Ag2CdSiTe2Se2 (P1)
functional: r²SCAN+rVV10
theoretical E_gap: 1.28 eV